Computed values

| formula | system | functional | remark | net Mo growth per cycle (200 °C) [atoms/nm²] |
|---|---|---|---|---|
| MoF5/B2H6 thermal ALD process for Mo on Mo(110) | doses: 10 Pa for 2 s then 100 Pa for 10 s, with 5 s purges | a mean-field microkinetic model on rev-vdW-DF2 (worse than guessing on published processes) | this model missed its lab check; no growth of Mo, with solid MoB favoured; that may be false, as this functional puts deposition too far uphill | 0.055 |